Calculated properties

formula, space group, system, functional, remark, formation energy [eV]
YbRh2, "Fd-3m, No. 227", "neutral vacant Yb site, 24-atom cell, Yb-rich", HSE06, doubtful: it includes the strain energy of another functional's geometry, 0.85
In2AlP2As, "Cm, No. 8", "neutral antisite In on the Al sublattice, 36-atom cell, from the pure elements", mBEEF, doubtful: it includes the strain energy of another functional's geometry, 0.88
GeSi7C7Sn, "Cm, No. 8", "neutral antisite Sn on the Si sublattice (site 2 of 7), 48-atom cell, from the pure elements", PBEsol, doubtful: the cell isn't fully relaxed, 2.61
GaAl6P4As3, R3m, "neutral Al vacancy (site 3 of 6), 42-atom cell, from the pure elements", r2SCAN+D4, -, 5.47
YSc3In2N6, P2/m, "neutral Sc-on-In antisite, 24-atom cell, from the pure elements", r²SCAN, -, -4.53
SnHf2MoS8, "C2/m, No. 12", "neutral vacant Hf site, 24-atom cell, from the pure elements", r2SCAN+SOC, doubtful: it includes the strain energy of another functional's geometry, 7.19
Zr2PbO2, "I4/mmm, No. 139", "neutral B at an interstitial site, 25-atom cell, from the pure elements", r²SCAN, -, 0.84
Ta2Co3Au2, "R-3m, No. 166", "neutral vacant Au site, 28-atom cell, from the pure elements", r²SCAN, "doubtful: the cells may be in different spin or electronic states, so their differences needn't come from the stated change", 0.46
ordered Sn0.5Ge0.4375Si0.0625, "P3m1, No. 156", "neutral antisite Si on the Ge sublattice (site 6 of 7), 48-atom cell, from the pure elements", SevenNet-0 (machine-learned potential), -, 0.13
La2AuGa7, "P-4m2, No. 115", "neutral antisite Ga on the La sublattice, 30-atom cell, from the pure elements", PET-OMat-S (machine-learned potential), -, 3.18
Ni2Cu3Al3, "P-62m, No. 189", "neutral vacant Cu site, 24-atom cell, from the pure elements", r2SCAN+rVV10, -, 1.10
YAuSi, "P-6m2, No. 187", "neutral vacant Si site, 36-atom cell, from the pure elements", r2SCAN+SOC, -, 2.04